Computed values

Calculations on C12H12NaO12Sm [C2221] with r2SCAN+rVV10 yield a ΔHf of -0.98 eV per atom.
Calculations on TiIrZn2 [Pmmn] with DFT (r2SCAN) yield a plasma frequency of 3.78 eV, an rms band velocity at the Fermi level of 4.38 ×10⁵ m/s, a ρ0 × λ of 16.0 ×10⁻¹⁶ Ω m², a smallest principal plasma frequency of 2.99 eV, a largest intraband plasma frequency of 4.20 eV and a resistivity–mean free path product along the best axis of 13.9 ×10⁻¹⁶ Ω m².
With DFT (r2SCAN), we obtain for Ga3Pt2Y [C2/m, No. 12] a ΔHf of -0.91 eV per atom.
With DFT (r2SCAN), we obtain for Y2NiRh [Amm2] a nickel electric field gradient (Vzz) of 3.36 ×10²¹ V/m², an EFG asymmetry (Ni) of 0.15, a Ni quadrupolar coupling magnitude of 13.2 MHz, a highest ν_NQR(Ni) of 6.61 MHz, a rhodium electric field gradient (Vzz) of 5.08 ×10²¹ V/m² and an EFG asymmetry (Rh) of 0.45.
Calculations on CoNaF4 [P21/c, No. 14] with r2SCAN+U shifted to the HSE06 gap yield a refractive index at 589 nm for light polarized along c of 1.52, an index of refraction along b at a wavelength of 589 nm of 1.53 and a refractive index along a* (λ = 589 nm) of 1.62.
With hybrid DFT (HSE06), we obtain for AlMnLi4O6 [C2, No. 5] a theoretical bandgap energy of 0.00 eV.
Calculations on AlRhHf [P-62m, No. 189] with DFT (r2SCAN) yield an unscreened Drude plasma energy of 3.46 eV, a minimum unscreened plasma energy over polarizations of 2.55 eV, a first (lowest) plasmon energy of 17.65 eV, a solar absorptance αs (opaque) of 46 %, a visible light transmittance of a 10 nm film of 19 % and a hyperbolic bandwidth of 0.00 eV.
With hybrid DFT (HSE06), we obtain for C6H6ClN [P21/c] a theoretical direct gap Eg^dir of 5.20 eV and a bandgap calculated with spin–orbit coupling (SOC) of 5.17 eV.
Calculations on GaAgPdMg [F-43m, No. 216] with DFT (r2SCAN) yield an unscreened Drude plasma energy of 8.24 eV, a first (lowest) plasmon energy of 2.36 eV, a spectral width of the transmission window above the plasmon of 0.02 eV, a plasmonic FOM (−Re ε/Im ε) at 633 nm of 6.5, a solar absorptance αs (opaque) of 22 % and a visible light transmittance of a 10 nm film of 79 %.
Calculations on HgPbRb2O4 [C2, No. 5] with DFT (r2SCAN) yield a lead electric field gradient (Vzz) of -47.3 ×10²¹ V/m² and an EFG asymmetry (Pb) of 0.13.
Calculations on Ag2PtBa8 [C2/m, No. 12] with DFT (r2SCAN) yield a minimum Ba–Pt interatomic distance of 3.11 Å and a minimum Ba–Ag interatomic distance of 3.37 Å.
With r2SCAN+rVV10 shifted to the HSE06 gap, we obtain for NaRbTeCl6 [P312, No. 149] a static index of refraction (electronic only) of 1.87, an electronic part of the relative permittivity (εel) of 3.51, a real part of the complex refractive index at 589 nm of 1.96, a long-wavelength refractive-index anisotropy of 0.003, a Δn(589 nm) of 0.007 and a reciprocal dispersive power of 12.
With r2SCAN+rVV10, we obtain for Y4Te3 [I-43d] a cell volume per atom of 26.8 Å3/atom.
Calculations on SnWTi2 [P4/mmm, No. 123] with DFT (r2SCAN) yield a minimum Ti–W interatomic distance of 2.76 Å and a minimum Ti–Sn interatomic distance of 2.89 Å.
With r2SCAN+rVV10 shifted to the HSE06 gap, we obtain for Pb2Rb2CsBr7 [C2/m, No. 12] a refractive index (589 nm, nearly ⊥ ab plane) of 2.01, an index of refraction along b at a wavelength of 589 nm of 2.13 and a n(589 nm) at 6° from the a axis of 2.13.
Calculations on C6H6CdN4 [P-1, No. 2] with r2SCAN+rVV10 yield an elastic stiffness C24 of 0.2 GPa, an elastic stiffness C25 of 0.6 GPa, an elastic stiffness C26 of -0.5 GPa, an elastic stiffness C34 of -1.8 GPa, an elastic stiffness C35 of 3.5 GPa and an elastic stiffness C36 of 1.8 GPa.
Calculations on ScZrCSe [P-3m1] with DFT (r2SCAN) yield a density of electronic states at εF of 0.24 per eV per atom.
With DFT (r2SCAN), we obtain for In2Zn4Y3 [C2/m, No. 12] an occupation n_5p per In atom of 3.0 and an occupied In 5p band centre relative to EF of -2.20 eV.
With r2SCAN+rVV10, we obtain for PaHSI [R3m, No. 160] a DOS at the Fermi level (SOC included) of 0.60 per eV per atom.
Calculations on La3Cu4Zn2 [C2/m] with DFT (r2SCAN) yield a hyperbolic bandwidth of 0.00 eV and a mean interband ε″ (800–2500 nm) of 49.
With DFT (r2SCAN), we obtain for BiGa3Au4La2 [P-4m2, No. 115] an occupation n_4s per Ga atom of 1.3, an occupied Ga 4s band centre relative to EF of -6.41 eV, an occupation n_4p per Ga atom of 2.3, an occupied Ga 4p band centre relative to EF of -3.03 eV, an occupation n_6s per Bi atom of 1.7 and an occupied Bi 6s band centre relative to EF of -11.20 eV.
Calculations on SrRh3BAs [Cmcm] with DFT (r2SCAN) yield a mean Bader basin volume V_Bader of Sr of 17.5 Å^3, a mean Bader basin volume V_Bader of Rh of 19.6 Å^3, a mean Bader basin volume V_Bader of B of 7.4 Å^3 and a mean Bader basin volume V_Bader of As of 18.7 Å^3.
With DFT (r2SCAN), we obtain for Na2Pd3Sn2 [R-3m] a ΔHf of -0.45 eV per atom.
Calculations on CuHf4Ge [I422, No. 97] with DFT (r2SCAN) yield a Cu quadrupolar coupling magnitude of 1.63 MHz, a highest ν_NQR(Cu) of 0.817 MHz, a germanium electric field gradient (Vzz) of 8.59 ×10²¹ V/m², an EFG asymmetry (Ge) of 0.00, a Ge quadrupolar coupling magnitude of 40.7 MHz and a highest ν_NQR(Ge) of 6.78 MHz.